Simulation summary

formula & space group & method & result \\
\hline
Mo3TlSe3 & P63/m, no. 176 & r2SCAN & net moment 0.00 μB/atom \\
Co2Cl5 & C2/m, no. 12 & r2SCAN+U+rVV10 & theoretical least direct gap 1.93 eV \\
Bi2ZnTiO6 & Pm & r2SCAN+rVV10 & theoretical band gap 2.41 eV \\
MoTlLiO4 & Cm, no. 8 & r2SCAN & net moment 0.00 μB/atom \\
Cr2PbSe4 & P2/m, no. 10 & r2SCAN & net moment 0.86 μB/atom \\
PO2Br & P41, no. 76 & r2SCAN+rVV10 & volume 17.9 Å³/atom \\
Sc2Ca3Ge3O12 & Ia-3d, no. 230 & r2SCAN & theoretical least direct gap 4.33 eV \\
V2Cl5F & Fdd2, no. 43 & a study of an altermagnet's splitting in HSE06 (with r2SCAN's k-mesh correction) & mean altermagnetic splitting in HSE06 0.038 eV \\